1. aluminum oxide Al2O3 [No. 167], corundum-type structure, in uniaxial strain normal to (0001), lateral lattice held: HSE06 on r2SCAN geometries (remark: past the first instability in r2SCAN; on a coarse k-mesh that may miss the band edges) E_g at σ_max(r2SCAN) 4.87 eV
2. bare Mo(110) slab, surface Mo atom (bonded to 10 Mo, and to W of the adsorbate; level with the adsorbate-free surface's top heavy atom; one of 2 alike) beside the adsorbed product of the step WF4* → WF3* + F* (earlier: WF6 dissociates at its bond to F, then the fragment gives F to the face), coverage 0.89 per nm²: RPBE ΔSCF on r2SCAN+rVV10 geometries (remark: its lab check passed, but had no case like this; the product may have lower forms) binding energy of the Mo 3d5/2 photoemission line (zero at the Fermi level, calibrated using one measured line) 227.55 eV, Mo 3d5/2 binding energy shift relative to the substrate peak -0.35 eV
3. ZnO (P63mc) with F on 6.25% of the O sites (2.6×10²¹ cm⁻³), periodic array of neutral dopants, at the undoped r2SCAN lattice, no spin-orbit coupling: TASK on r2SCAN geometries (remark: not checked against measurements) calculated band gap of the pristine host 2.068 eV
4. low-k organosilicate glass (SiCOH) with a 1:1 CH3:Si ratio (Si22C22O33H66 supercell), one H2O molecule, at one cell's bottleneck, centred 1.62 Å from the nearest atom of the undisturbed glass, closest contact H to O 1.94 Å: r2SCAN+rVV10 (remark: the glass is a bond-switching model) length of the activated jump 4.5 Å, net displacement of the most displaced host atom in the barrier-crossing event 0.8 Å, saddle-point energy of that single hop relative to its higher-energy endpoint (lower-precision settings) 0.02 eV, diffusion barrier of that individual hop from its more stable site, with coarser settings 0.43 eV
5. wurtzite AlN [P63mc], interstitial O, charge -1, spin 1/2, about Cs symmetry, nucleus: Al with 1 O at 1.73 Å and 3 N at 1.88 Å, 3.14 Å from the atom with the most spin: HSE (remark: this charge is never the stable one; the isotropic part lacks core polarization) a_iso(²⁷Al) -8.75 MHz, ²⁷Al dipolar hyperfine coupling b (A_∥ = a_iso + 2b) 1.03 MHz
6. a-InGaZnO4 (low density, 4.75 g/cc), O atom (bonded to 2 In and 1 Zn; 3.97 Å from the defect) at an O vacancy (charge 0; the missing O was bonded to 1 In, 1 Ga and 2 Zn; nearest metals Zn at 2.1 Å, Ga at 2.2 Å, In at 2.3 Å, Zn at 2.4 Å and Zn at 3.0 Å): HSE06 on r2SCAN geometries (remark: such values missed their lab check; a learned potential made the glass) ¹⁷O NMR quadrupolar coupling parameter C_Q -5.70 MHz
7. Ir(CH2CHCH2)(CO)2 + SiH2Cl2 → Ir(CH2CHCH2)(SiH2Cl)Cl(CO)2 (gas phase, oxidative addition): PW6B95-D3(BJ)//ωB97X-D3(BJ) (remark: the same calculation in ωB97M-V missed its lab check on activation energies) activation enthalpy ΔH‡ at 298 K for the singlet pathway from isolated reactants 60.9 kJ/mol
8. Ni(CO)3_ad on the NiAl(110) facet terminated by both Al and Ni and already bearing Al(CH3) at a surface density of 5.3 nm⁻², 0.94 nm² cell: r2SCAN+rVV10//rev-vdW-DF2 (remark: the same calculation in rev-vdW-DF2 missed its lab check on clean surfaces) formation energy w.r.t. Ni(s) + CH4(g) + H2O(g) + H2(g) 5.35 eV, shift in adsorption energy vs. the clean surface (positive if weaker) 0.19 eV
9. otherwise H-terminated Si0.75Ge0.25(001)-(2×1), coherently strained to Si (−1.0% strain), reaction SiHCl3(g) → SiHCl2* + Cl* (dissociative adsorption; SiHCl2 goes to the Ge atom and Cl to the Si atom) at the two atoms of one dimer (bare Si and bare Ge), 2.36 nm² cell: transition-state theory on RPBE//r2SCAN+rVV10 (remark: r2SCAN+rVV10 missed its lab check on barriers; one random arrangement of the alloy) decadic logarithm of the rate per available site in 1/s, from the gas phase over the barrier, at 1 Torr and 400 °C -3.7, decadic logarithm of the rate per available site in 1/s, from the gas phase over the barrier, at 1 Torr and 600 °C -2.6, decadic logarithm of the rate per available site in 1/s, from the gas phase over the barrier, at 1 Torr and 800 °C -1.8, decadic logarithm of the rate per available site in 1/s, from the gas phase over the barrier, at 1 Torr and 1000 °C -1.3
10. SiH3CH3* → CH3* + SiH3* reaction on silicon-terminated IrSi(011) (axes b < a < c): harmonic transition-state theory on RPBE//rev-vdW-DF2 (remark: it probably has a faster way to split; further bonds break past the saddle; the reactant is unbound in this method, so this means little) lg(k_fwd/s⁻¹) at 200 °C -6.1, lg(k_fwd/s⁻¹) at 300 °C -2.9, lg(k_fwd/s⁻¹) at 400 °C -0.7
11. isolated slab with 6 metal-atom layers built from bulk P21/c ZrO2 in the (-101) orientation, bare: HSE06 on r2SCAN+rVV10 geometries (remark: not checked against measurements) surface energy γ (mean of both faces) 1.31 J m-2, ΔE vs. bulk monoclinic (P21/c) 482.7 meV per cation, absolute vacuum-level difference between the two surfaces 0.00 eV
12. SiCl4 adsorbate on NH2/NH-terminated β-Si3N4(0001) (6.0 NH2 nm⁻², 6.0 NH nm⁻²), coverage 0.67 per nm², intact: CCSD(T)-corrected RPA+rSE//r2SCAN+rVV10 (remark: not checked against measurements; the cluster correction is less sure than usual) electronic adsorption energy ΔE_ads, exothermic negative -0.27 eV
13. pristine TiN(100), surface Ti atom (bonded to 5 N, and to N of the adsorbate; 0.1 Å below the adsorbate-free surface's top heavy atom) beside intact adsorbed aniline, coverage 0.86 per nm²: RPBE ΔSCF on r2SCAN+rVV10 geometries (remark: its lab check passed, but had no case like this; its calibration, in a metal, may not carry over) binding energy of the Ti 2p3/2 photoemission line (zero at the Fermi level, calibrated using one measured line) 454.83 eV
14. α-quartz SiO2, Se dopant on an O site (Se_O), charge +1, spin 1/2, about C1 symmetry, nucleus: O with 2 Si at 1.62 to 1.63 Å, 3.25 Å from the atom with the most spin: HSE spin-up minus spin-down p occupation in the atom's PAW sphere 0.012 electrons
15. post-reactive complex for GaF3 + SiH2Cl2 → GaClF2 + SiH2ClF (ligand exchange, gas phase), singlet: PW6B95-D3(BJ)//ωB97X-D3(BJ) (remark: not checked against measurements) H_rel (298 K, separated reactants as zero) -127.5 kJ/mol
16. (110) bcc Ta/(0001) hcp Ru heterojunction, mean of 3 small samples, listed from the bottom up, matched at 9:11 surface cells, strained by up to 0.1%, each crystal's close-packed rows turned from the last one's by 5°, with about 50% of the atoms exchanged at random between the two interfacial planes: r2SCAN + Landauer transport (remark: this method missed its lab check on sharp joins of pure metals; the mixing is imposed, and needn't be stable; may not be converged) ASR (area-specific resistance) 1.02 fΩ m²